Q: What does r2SCAN give for Zr4Rh5Sn4 (No. 215)?
A: The mean atomic volume is 19.8 Å3/atom.

Q: What does r2SCAN give for BaRhSn (No. 129)?
A: The bulk modulus B is 31 GPa.

Task: estimate the PBE result for NaEu2Cu2P3 (No. 166).
Answer: mean atomic volume 20.6 Å3/atom

Task: estimate the r²SCAN+rVV10 result for ordered InTe0.5S0.5 (No. 59).
Answer: theoretical density 5.10 g/cm3, ΔE vs. competing phases 32 meV atom⁻¹ and E_coh 3.26 eV/atom

Task: estimate the r²SCAN+U result for CsCrICl2 (No. 132).
Answer: theoretical density 3.90 g/cm3 and ΔE vs. competing phases 66 meV atom⁻¹

Task: estimate the r²SCAN+D4 result for BOF (Pca21).
Answer: theoretical density 2.75 g/cm3 and ΔE vs. competing phases -15 meV atom⁻¹

Task: estimate the r²SCAN, from the elastic constants result for NpNi (No. 227).
Answer: longitudinal elastic wave velocity of the polycrystalline aggregate 4.22 km s⁻¹, v_t (polycrystal) 2.62 km s⁻¹ and Debye temperature θ_D calculated from elastic constants 349 K

Q: What does r2SCAN give for Mn2Rh4SnGe (P4/nmm)?
A: The total magnetic moment per atom is 1.25 μB per atom.

Q: What does PBE give for KFe2S3 (Cmcm)?
A: The largest local moment is 2.27 μB, the spontaneous magnetization is 0.00 T and the magnetic energy difference ΔE = E_other − E_FM (lowest-energy other order) is -207 meV per magnetic atom.

Q: What does r2SCAN give for YCuS2 (No. 19)?
A: The formation energy is -1.57 eV/atom.

Q: What does r2SCAN give for Cs4BiSbCl12 (No. 166)?
A: The r2SCAN electronic dielectric constant is 4.34.

Q: What does PBE give for ordered Ga0.5Al0.5N (No. 156)?
A: The shear modulus is 111 GPa and the Young's modulus is 278 GPa.